Calculated properties

Ge on Cu's site in amorphous Cu50Zr50 (mean over sites) was studied in RPBE on r2SCAN geometries (remark: the same calculation in r2SCAN missed its lab check; a learned potential made the glass; some hops end in hardly any well; only 2 sites gave a value; sites were chosen for an easy hop of the host's atom), where its difference in vacancy-mediated diffusion activation energy from Cu self-diffusion, taken as barrier difference less vacancy binding energy equals -0.11 eV. The etch step (*Si)2GeH2 → the surface without it + GeH2(g) (GeH2 leaving; once the site has reacted with 1 H2) on dimerized Si0.5Ge0.5(100)-(2×1) with all dimer atoms singly capped by hydrogen (at the Ge that starts bonded to H at 1.53, H at 1.54, Si at 2.39 and Si at 2.40 Å, whose 2.40 Å bond breaks, whose 2.39 Å bond breaks, 1.22 nm² cell) was studied in rev-vdW-DF2//r2SCAN+rVV10 (remark: r2SCAN+rVV10 missed its lab check on barriers; no saddle was found; one random arrangement of the alloy), where its activation barrier equals 3.85 eV. Within r2SCAN molecular dynamics, one impact of a neutral 50 eV Ar atom on Si(100)-(2×1), with one F on each dimer atom (incident along the normal, aimed at a point 0.1 Å from the highest Si atom, on a line that passes 0.59 Å from F 1.5 Å above the top and 0.10 Å from Si at the top, slab at 0 K, depths below the host's highest atom, negative above it) (remark: one trajectory, not a mean) is found to have a slab kinetic energy at 0.8 fs of 0.00 eV, a slab kinetic energy at 5 fs of 0.00 eV, a slab kinetic energy at 9.2 fs of 0.04 eV, a slab kinetic energy at 13.6 fs of 1.87 eV, a slab kinetic energy at 16.7 fs of 8.72 eV and a slab kinetic energy at 19.1 fs of 17.66 eV. Within HSE06 on r2SCAN geometries, a Zn atom (with a share of the trapped electrons; neighbours O at 1.93 and 1.97 Å; nearest metal Zn at 2.37 Å; 1.53 Å from the defect) at an O vacancy with one H 3.2 Å away (charge -1; as H on metal; the missing O was bonded to 4 Zn; the metals nearest to the vacant site are Zn at 1.5 Å, Zn at 1.6 Å, Zn at 2.0 Å, Zn at 2.7 Å and Zn at 3.2 Å) in amorphous ternary oxide containing indium and zinc in a mole ratio of 1 to 3 (remark: such values missed their lab check; a learned potential made the glass; it may ionize in a larger cell; metals trap two of the electrons, and in HSE06 such forms are almost never as stable as charge +1) is found to have a ⁶⁷Zn quadrupole coupling constant (C_Q) of 45.7 MHz and a quadrupolar asymmetry of 0.23. Within optB88-vdW//rev-vdW-DF2, the reaction Ru(dmbd)(CO)3* → Ru(CH3C(CH2)C(CH2)CH2)(CO)3* + H* on Ru(10-15) precovered with 5.9 O per nm² (1.69 nm² cell, dmbd: 2,3-dimethylbutadiene) (remark: the same calculation in rev-vdW-DF2 missed its lab check on clean surfaces' barriers; the barrier may be too high, as the path starts above the reactants' lowest state; the layer rearranges into a higher form than its reference, and a lower one may exist; the search may have missed a lower arrangement of the layer) is found to have an energy barrier for the surface reaction from the adsorbed initial state of 1.29 eV and a transition-state energy relative to the gas-phase reactant of -1.84 eV. InSb (F-43m) at a substitutional C doping level of 2.3×10²⁰ cm⁻³ (Sb-site dopant fraction x = 1.56%) (periodic array of neutral dopants, at the undoped r2SCAN+rVV10 lattice, no spin-orbit coupling) was studied in TASK on r2SCAN geometries (remark: not checked against measurements), where its depth of the Fermi level below the VBM equals 0.127 eV and its energy difference between the conduction band edge and the Fermi level (Ec − EF) equals 0.405 eV. Within RPBE, Al on Ge's site next to Sb on Ge's site in diamond-cubic Ge [Fd-3m] (at the measured lattice, charge 0, C3v symmetry, local vibrational mode: the highest of 2, 2-fold degenerate) is found to have an ω_harm (64-site cell, 1 k-point) of 402 cm⁻¹. Interstitial F adjacent to Na replacing Ca (F_i–Na_Ca) in CaF2 [Fm-3m, cubic] (in its lowest form at each charge) was studied in r2SCAN meta-GGA (remark: not checked against measurements), where its lowest principal elastic dipole moment at charge 0 (positive sign: defect expands the lattice) equals 6.6 eV, its intermediate eigenvalue of the elastic dipole tensor in charge state 0 (positive for lattice expansion) equals 6.9 eV and its maximum eigenvalue of the elastic dipole tensor Pij for q = 0 (positive = expansive) equals 7.0 eV. Interstitial Ga (Ga_i) in GaP (net spin 0 μB at charge +1 and 1 μB at charge 0) was studied in HSE06 hybrid DFT (remark: one charge is never the lowest (negative U); from an extrapolated curve; such values missed their lab check), where its reorganisation energy λ for q = 0, starting at the q = +1 equilibrium geometry equals 0.65 eV. A surface Zn atom (bonded to H and 3 O; 1.4 Å below the adsorbate-free surface's top heavy atom) beside intact adsorbed trisilylamine on (0001)-oriented wurtzite-phase ZnO, surface-hydroxylated to 5.6 bridging OH groups/nm² (coverage 0.92 per nm²) was studied in r2SCAN ΔSCF on r2SCAN+rVV10 geometries (remark: its lab check passed, but had no case like this; the slab has an unscreened polarization field; the slab's own field lowers the top's lines by roughly 0.2 eV against the substrate's; its calibration, in a metal, may not carry over; at best metastable, as a reacted form is lower; a bond of the surface opens), where its Zn 2p3/2 binding energy (referenced to the vacuum level of the adsorbate-free surface, calibrated to one measured line) equals 1024.43 eV. Li replacing Al (Li_Al) in zinc blende AlP (in the growth that favours it most, with chemical potentials relative to the elements of -1.19 eV for Li and -1.38 eV for Al) was studied in r2SCAN with HSE06 band edges (remark: not checked against measurements), where its E_form at the VBM (q = -2) equals 4.61 eV. The reaction H* + H* → H2(g) (recombinative desorption) at two top atoms that face each other across a trough (Al-H and As-H) on otherwise clean AlAs(110) (1.36 nm² cell) was studied in r2SCAN+rVV10 (remark: its k-points omit Γ, so the gap may be too wide), where its E_LUMO of the reacted slab vs. vacuum (any gas-phase product removed) equals -3.96 eV.